Calculated properties

V_OH defect (one H inside an O vacancy) in a-In-Ga-Zn-O with In:Ga:Zn = 3:2:1, 23 sampled sites that can trap electrons, Fermi level at the conduction band minimum by r2SCAN (remark: a learned potential made the glass; not checked against measurements) → sites stable in the +1 charge state, as a share of all sites 100 %
single Mn atom on freestanding graphene containing a V6 pore (one missing hexagon) by r2SCAN+rVV10 (remark: this method missed its lab check) → E_bind at the most favourable binding site, free-atom reference, positive when bound 6.20 eV, energy relative to bulk Mn at its deepest site -2.74 eV, energy relative to an adatom on the pristine sheet at its deepest site -5.79 eV
fluorinated silicate glass (SiOF) containing 7 at.% F (Si36F8O68 cell), one HCl molecule by transition-state theory on rev-vdW-DF2 on r2SCAN+rVV10 geometries (remark: not checked against measurements; the glass is a bond-switching model; may hold only below about 10^5 Pa; uncertain by an order of magnitude or more; a real film may be far more permeable) → log10 of the permeation coefficient in mol/(m·s·Pa) (low-pressure limit, 25 °C, median of 5 cells) -27.6
amorphous Al2SiO5, one Ar atom, at one cell's bottleneck, in a ring of 5 Al and 5 O atoms, centred 1.04 Å from the nearest atom of the undisturbed glass, closest contact Ar to O 2.46 Å by r2SCAN on r2SCAN+rVV10 geometries (remark: not checked against measurements; a learned potential made the glass; bonds of the glass change) → gas permeation barrier, taken as the maximum insertion energy along the easiest path through the glass with respect to the free gas 4.35 eV, diffusion barrier (highest point on the lowest-barrier path through the glass, relative to the lowest-energy site) 3.31 eV
the gas-phase ligand exchange RuCl2(CO)3 + BH3 → RuHCl(CO)3 + BH2Cl by ωB97X-D3(BJ) → distance between the newly bonded Ru and H atoms in the first product 1.54 Å, first-product Mayer bond order for the newly created Ru–H bond 0.92, Hirshfeld charge q(Ru) in the first product 0.27 e
O2 interstitial in amorphous InGaZnO4 with a low mass density of 5.53 g cm⁻³, at a site beside a void where it rests at charge 0 as a triplet O2 molecule, with O bonded to no metal, and O bonded to no metal, Fermi level at the conduction band minimum, against O2 gas by r2SCAN (remark: a learned potential made the glass; not checked against measurements, and a related check on crystals missed; without dispersion; one site in one model; includes a lasting rearrangement of the glass) → defect formation energy E^f[X^q] for q = -2 -0.43 eV
HCl* + O* → OH* + Cl* step on the Al/Sc-terminated (111) facet of Al3Sc by optB88-vdW//rev-vdW-DF2 (remark: the same calculation in rev-vdW-DF2 missed its lab check) → activation energy Ea (reference: reactants adsorbed separately) 0.16 eV
intermediate in the aqueous cleavage of the In-P bond of In(OH)2(H2O)-PH2 (a cluster model of InP) by water, 1 further explicit water, in pure water, hydrolysis; at this point: with the bond whole and no new group other than water on the metal by B3LYP-D4/C-PCM → length of the In–P bond to the leaving group 2.787 Å
polar orthorhombic (Pca21) HfO2 with Ce on 12.5% of the cation sites, (111) film at -2% biaxial strain, one quasi-random Hf28Ce4O64 cell, single domain, axis 1 the long one and 3 along the polarization as counted from fluorite by PBEsol (remark: not checked against measurements) → effective piezoelectric coefficient d33,f of a clamped film along the film normal -3.36 pm/V
H-capped GaP(001)-2×2, reaction In(CH3)3(g) + H* → In(CH3)2* + CH4(g) (exchange with a surface group; the molecule's C atom bonds to the surface group's H atom, and the rest of the molecule stays on the surface) at a surface P atom, one H on each dimer, 1.18 nm² cell by transition-state theory on ωB97M-V//r2SCAN+rVV10 (remark: not checked against measurements) → log10 of the rate in s⁻¹ per unoccupied site for gas-phase reactant at 1 Torr crossing the barrier at 400 °C -1.3, log10 of the rate in s⁻¹ per unoccupied site for gas-phase reactant at 1 Torr crossing the barrier at 550 °C -1.0, log10 of the rate in s⁻¹ per unoccupied site for gas-phase reactant at 1 Torr crossing the barrier at 700 °C -0.8, log10 k_ads→TS (k in s⁻¹) at 400 °C 4.3, log10 k_ads→TS (k in s⁻¹) at 550 °C 5.8, log10 k_ads→TS (k in s⁻¹) at 700 °C 6.8
amorphous In-Ga-Zn oxide (In:Ga:Zn = 1:4:1), Ga atom (neighbours O at 1.87, 1.94, 1.94, 1.97, 2.14 and 2.32 Å; nearest metal Ga at 2.90 Å; 4.03 Å from the defect) at interstitial H (charge 0; as a hydroxyl; nearest metals Ga at 2.1 Å, Ga at 2.4 Å, Zn at 2.4 Å, Ga at 2.6 Å and Ga at 3.3 Å) by HSE06 on r2SCAN geometries (remark: not checked against measurements; a learned potential made the glass; it may ionize in a larger cell; this method's Ga and In couplings were 30 to 70% too small in two measured radicals; the isotropic part lacks core polarization; this form is never the stable one in HSE06) → Ga-69 isotropic HFCC 64.6 MHz, ⁶⁹Ga hyperfine tensor principal component with the smallest absolute value 62.9 MHz, ⁶⁹Ga hyperfine principal value (intermediate in magnitude) 63.2 MHz, ⁶⁹Ga HFC tensor principal value of greatest magnitude 67.8 MHz
Σ3 (22-1)/(001)[1-10] asymmetric tilt grain boundary in fcc Al by r2SCAN + Landauer transport (remark: this method missed its lab check) → area-normalized resistance 0.240 fΩ m², average electron reflection coefficient, incident from the (22-1) grain 22.9 %, average electron reflection coefficient, incident from the (001) grain 28.0 %, specific Landauer conductance (per unit area) 1.059 ×10¹⁵ S/m²
free-standing puckered GeS ML with Ge at one S site by rev-vdW-DF2 (remark: an unsure charge correction; such values missed their lab check) → (+/2+) level relative to the valence band maximum -0.59 eV, (+/2+) level's depth below the conduction band minimum 2.24 eV, ε(+2/+1) − E_vac -5.74 eV, (2-/-) level relative to the valence band maximum 2.04 eV, (2-/-) level's depth below the conduction band minimum -0.38 eV, ε(-1/-2) − E_vac -3.12 eV
methylated amorphous SiO2 (a model of SiOCH), with 2.8 Si-CH3 and 1.4 OH per nm², bis(ethylcyclopentadienyl)ruthenium adsorbed on a full inhibitor layer of (diethylamino)trimethylsilane (bound by SiMe3(NEt2) + H* → SiC3H9* + C4H11N; 0.7 per nm²), 1.45 nm² cell, gas at 10 Pa by transition-state theory on optB88-vdW//r2SCAN+rVV10 (remark: not checked against measurements; one patch of a glass that a learned potential made; the slab may have a lower form; with estimated vibrations) → log10(equilibrium coverage) of the molecularly adsorbed species at 250 °C, as a fraction of sites and with reactions neglected -4.8
O_i in a-In-Ga-O (In:Ga = 1:2), at a site where it rests at charge 0 as a peroxide ion, with O bonded to Ga at 1.95 Å, In at 2.18 Å, and O bonded to In at 2.14 Å, In at 2.15 Å by HISS (remark: a learned potential made the glass; not checked against measurements, and a related check on crystals missed; a single hole may be bound too weakly; one site in one model; includes a lasting rearrangement of the glass) → effective Hubbard correlation energy U of the defect -1.37 eV
H interstitial near where Al2O3 meets the (0001) face of GaN, 2.5 Å into the GaN from interface 1, the Ga face, (0001), of GaN against Al2O3, bonded to 1 N at charge +1, bonded to 2 Ga at charge -1, Fermi level at the VBM of GaN, against H2 molecules by HISS (remark: one site in one model; not checked against measurements) → E^f (q = 0) 3.06 eV, E^f (q = -1) 5.26 eV